Simulation summary

mTASK gives NaLuTe2 (P-6m2) an average DOS within approximately ±0.4 eV of the Fermi level of 0.373 states/eV per atom.

DFT-HSE06 predicts that La2ScLuO6 (Pm) (in the La2YLuO6 lattice) has a calculated band gap Eg of 5.4 eV.

DFT-r2SCAN predicts that Ni2Ge3Si (Aem2) (at p = 4.5 GPa) has a first-shell Ge bond distance (max.) of 3.096 angstrom and a volume change of -3.177 %.

DFT-PBEsol gives Ti6ZnGa (Pm-3) (biaxially strained by +1.5% in the (001) plane) an average DOS within approximately ±0.2 eV of the Fermi level of 0.854 states/eV per atom, a strain energy per atom of 4.516 meV atom⁻¹ and an avg. in-plane stress (+ = tension) of 3.877 GPa.

DFT-PBEsol predicts that Ti2PtAl3 (P63/mmc) has a formation energy of -0.7 eV/atom.

DFT-r2SCAN predicts that Mg2LaTaO6 (R-3) has a cell volume per atom of 13 A^3/atom.

rVV10 gives C9Fe3O9Te2 (P-1) (at 0.5 GPa) (remark: doubtful) a directionally averaged hole effective mass (harmonic mean) of 4.175 m_0.

DFT-HSE06 predicts that orthorhombic BaSi2 (Pnma) (at p = 4 GPa) has a calculated band gap Eg of 1.2 eV. Measurements on BaSi2 (Pnma) at ambient pressure find a band gap of 1.3 eV.